According to revPBE, Li<sub>3</sub>AlGa<sub>2</sub>O<sub>6</sub> (C2/m, no. 12) has a mean electron mass of 0.43 electron masses.

According to PBEsol, CsKSe<sub>3</sub> (Cm, no. 8) has a mean electron mass of 0.48 electron masses.

According to r²SCAN, Y<sub>2</sub>ScInAl<sub>8</sub>N<sub>12</sub> (Cm, no. 8) has a mean electron mass of 0.43 electron masses.

At the PBE level, SrPbHfZrO<sub>6</sub> (R3m, no. 160) (remark: doubtful) shows a mean electron mass of 0.45 electron masses.

According to PBEsol, Cd<sub>3</sub>HgZnTe<sub>5</sub> (P1, no. 1) has a mean electron mass of 0.04 electron masses.

At the r²SCAN level, LaY5Nb2O14 (C2/m) (remark: doubtful) shows a mean electron mass of 1.84 electron masses.

According to PBE+D3(BJ), Bi3SbO4Br4 (I4mm) has a mean electron mass of 0.39 electron masses.

At the PW91 level, SnGeSi<sub>2</sub>O<sub>8</sub> (P1, no. 1) shows a mean electron mass of 0.67 electron masses.

At the LDA level, PbGa<sub>2</sub>O<sub>4</sub> (Ama2, no. 40) (remark: doubtful) shows a mean electron mass of 1.11 electron masses.

At the PBE level, In<sub>3</sub>Al<sub>2</sub>BP<sub>3</sub>Sb<sub>3</sub> (P31m, no. 157) shows a mean electron mass of 0.11 electron masses.

At the LDA (VWN) level, ordered InSe<sub>0.5</sub>S<sub>0.5</sub> (P-3m1, no. 164) shows a mean electron mass of 0.07 electron masses.

According to PBEsol, CdZnMoWO8 (P2) (remark: doubtful) has a mean electron mass of 1.96 electron masses.

At the PBEsol level, ordered Na<sub>0.75</sub>Li<sub>0.25</sub>S (P-6m2, no. 187) shows a mean electron mass of 0.41 electron masses.

According to LDA, ordered Sn<sub>0.25</sub>Ge<sub>0.75</sub>O<sub>2</sub> (C2/m, no. 12) has a mean electron mass of 0.20 electron masses.

At the PBE+D3(BJ) level, ScSbSe<sub>2</sub>Te (R3m, no. 160) shows a mean electron mass of 0.56 electron masses.

According to r²SCAN, a 2D form of beta-ZrNCl (2 layers thick) has a mean electron mass of 0.54 electron masses.